Computed values

Compound	Symmetry	Case	Method	Surface energy [J/m²]
FeRhS4	P21/c	(001) surface, 11.0 Å film	SevenNet-0 (machine-learned potential)	0.5